Calculated properties

gaseous VCl3(OEt), name: trichloro(ethoxo)vanadium / G0W0@ωB97X-D3(BJ)//ωB97X-D3(BJ) (remark: not checked against measurements) / IE of occupied level 7, numbered from the top with degenerate levels merged: 12.4 eV / IE of occupied level 8, numbered from the top with degenerate levels merged: 12.4 eV / IE of occupied level 9, numbered from the top with degenerate levels merged: 12.8 eV / IE of occupied level 10, numbered from the top with degenerate levels merged: 12.9 eV / IE of occupied level 11, numbered from the top with degenerate levels merged: 13.1 eV / IE of occupied level 12, numbered from the top with degenerate levels merged: 13.3 eV